Calculations on Si on O's site in rhombohedral YOF (space group R-3m) with DD-RSH-CAM (remark: this charge state isn't settled) yield a nearest-neighbor Si-Y distance (charge state -4) of 2.56 Å and an off-center displacement of Si (charge state -4) of 0.66 Å.